First-principles data

Task: estimate the RPBE//r2SCAN+rVV10 result for a rearranged form of fluorinated rutile TiO2(110), with terminal F and bridging F, after replacing 3.5 O per nm² by 2 F each (surface area of 1.15 nm² per cell) (remark: a rebuilt layer, which a real surface needn't reach; sensitive to the slab's thickness).
Answer: surface-modification-induced change in vacuum level relative to the electrostatic potential at the slab center 0.34 eV